DFT results

formula	case	theory	remark	result
clean TiN(100)	reaction Mo(CO)6 → Mo(CO)5* + CO* at a full inhibitor layer of bis(dimethylamino)dimethylsilane (bound by SiMe2(NMe2)2 → SiC4H12N* + C2H6N*; 1.1 per nm²), 1.78 nm² cell, gas at 10 Pa	transition-state theory on r2SCAN+rVV10	not checked against measurements; no saddle was found; the products lie above the transition state; with estimated vibrations	log10 of the one-way (forward) rate per site in s⁻¹ at 250 °C, with no reverse reaction 0.9
bare Mo(110)	reaction MoO2Cl2 → MoO2Cl* + Cl* at a full inhibitor layer of (dimethylamino)dimethyl(3,3,3-trifluoropropyl)silane (bound by SiMe2(C2H4CF3)(NMe2) → SiC7H15NF3* + ½ H2; 2.0 per nm²), less one molecule per cell,, 1.54 nm² cell, gas at 10 Pa	transition-state theory on rev-vdW-DF2//r2SCAN+rVV10	not checked against measurements; with estimated vibrations	log10 of the one-way (forward) rate per site in s⁻¹ at 400 °C, with no reverse reaction 4.2